α-aluminum oxide (space group R-3c, #167), Al-site Hf paired with an O vacancy, charge -1, spin 1, about C1 symmetry, nucleus: Al with 5 O at 1.88 to 2.02 Å, 3.02 Å from the atom with the most spin
functional: DD-PBE0 on HSE06 geometries
remark: the ground state is unsure; the isotropic part lacks core polarization
²⁷Al isotropic hyperfine coupling constant: 63.7 MHz
axial part b of the aluminum-27 hyperfine interaction (A∥ = A_iso + 2b): 3.97 MHz

wurtzite AlN (space group P63mc), Ti on Al's site next to Zr on Al's site, charge 0, spin 1, about Cs symmetry, nucleus: Al with 4 N at 1.83 to 1.90 Å, 3.23 Å from the atom with the most spin, mean of 2 alike
functional: PBEsol on HSE06 geometries
remark: the ground state is unsure; the isotropic part lacks core polarization
²⁷Al isotropic hyperfine coupling constant: 14.9 MHz
axial part b of the aluminum-27 hyperfine interaction (A∥ = A_iso + 2b): 1.12 MHz